Within r2SCAN meta-GGA, an In atom (with a share of the trapped electrons; neighbours O at 2.08, 2.14 and 2.17 Å; nearest metal In at 2.93 Å; 5.39 Å from the defect) at interstitial H (charge -1; as a hydroxyl; nearest metals Ga at 2.5 Å, In at 2.6 Å, In at 2.6 Å, Ga at 2.6 Å and In at 3.1 Å) in amorphous InGaZnO_x (In/Ga/Zn molar ratio 3/1/1) (remark: a learned potential made the glass; metals trap two of the electrons, and in HSE06 such forms are almost never as stable as charge +1) is found to have a change in atomic-sphere s occupancy Δn_s (same atom, with the defect minus without) of 0.21.
An In atom (with a share of the trapped electrons; neighbours O at 2.24, 2.29 and 2.39 Å; nearest metal Zn at 3.03 Å; 4.14 Å from the defect) at interstitial H (charge -1; as a hydroxyl; nearest metals Ga at 2.4 Å, Ga at 2.4 Å, Zn at 2.6 Å, Ga at 3.2 Å and Ga at 3.3 Å) in amorphous InGaZnO4 (cooled at 3 K/ps) was studied in r2SCAN meta-GGA (remark: a learned potential made the glass; it may ionize in a larger cell; metals trap two of the electrons, and in HSE06 such forms are almost never as stable as charge +1), where its change in atomic-sphere s occupancy Δn_s (same atom, with the defect minus without) equals 0.33.
Within r2SCAN meta-GGA, an In atom (with a share of the trapped electrons; neighbours O at 2.23, 2.24, 2.25, 2.25 and 2.46 Å; nearest metal Ga at 2.57 Å; 3.62 Å from the defect) at interstitial H (charge -1; as a hydroxyl; nearest metals Ga at 2.3 Å, Zn at 2.4 Å, Zn at 2.7 Å, In at 2.8 Å and Ga at 2.8 Å) in amorphous InGaZnO_x (In/Ga/Zn molar ratio 1/3/2) (remark: a learned potential made the glass; metals trap two of the electrons, and in HSE06 such forms are almost never as stable as charge +1; includes a lasting rearrangement of the glass) is found to have a change in atomic-sphere s occupancy Δn_s (same atom, with the defect minus without) of 0.10.
A Ga atom (with a share of the trapped electrons; neighbours O at 1.95, 1.97 and 2.05 Å; nearest metal Ga at 2.46 Å; 1.43 Å from the defect) at an O vacancy (charge 0; the missing O was bonded to 3 Ga; nearest metals Ga at 1.4 Å, Ga at 1.5 Å, Ga at 2.8 Å, Ga at 3.2 Å and Ga at 3.3 Å) in amorphous Ga2O3 was studied in r2SCAN meta-GGA (remark: a learned potential made the glass), where its change in atomic-sphere s occupancy Δn_s (same atom, with the defect minus without) equals 0.18.
Within r2SCAN meta-GGA, an In atom (with a share of the trapped electrons; neighbours O at 2.14, 2.22, 2.27 and 2.36 Å; nearest metal In at 2.84 Å; 1.84 Å from the defect) at an O vacancy holding one H (charge -1; as H on metal; the missing O was bonded to 2 In and 1 Ga; nearest metals In at 1.8 Å, In at 1.8 Å, Ga at 2.1 Å, In at 3.1 Å and Ga at 3.2 Å) in amorphous InGaZnO_x (In/Ga/Zn molar ratio 4/2/3) (remark: a learned potential made the glass; it may ionize in a larger cell; metals trap two of the electrons, and in HSE06 such forms are almost never as stable as charge +1) is found to have a change in atomic-sphere s occupancy Δn_s (same atom, with the defect minus without) of 0.13.
An In atom (with a share of the trapped electrons; neighbours O at 2.12, 2.16, 2.24 and 2.29 Å; nearest metal In at 3.07 Å; 1.69 Å from the defect) at an O vacancy (charge 0; the missing O was bonded to 4 In; nearest metals In at 1.7 Å, In at 1.9 Å, In at 2.3 Å, In at 2.4 Å and Ga at 3.5 Å) in amorphous In-Ga oxide (In:Ga = 2:1) was studied in r2SCAN meta-GGA (remark: a learned potential made the glass; it may ionize in a larger cell), where its change in atomic-sphere s occupancy Δn_s (same atom, with the defect minus without) equals 0.09.
Within r2SCAN meta-GGA, an In atom (with a share of the trapped electrons; neighbours O at 2.09, 2.17, 2.28 and 2.35 Å; nearest metal In at 2.76 Å; 1.84 Å from the defect) at an O vacancy with one H 2.4 Å away (charge -1; as H on metal; the missing O was bonded to 2 In, 1 Ga and 1 Zn; the metals nearest to the vacant site are In at 1.5 Å, In at 1.8 Å, Zn at 2.6 Å, Ga at 2.9 Å and Zn at 3.7 Å) in amorphous InGaZnO_x (In/Ga/Zn molar ratio 5/1/3) (remark: a learned potential made the glass; it may ionize in a larger cell; metals trap two of the electrons, and in HSE06 such forms are almost never as stable as charge +1) is found to have a change in atomic-sphere s occupancy Δn_s (same atom, with the defect minus without) of 0.12.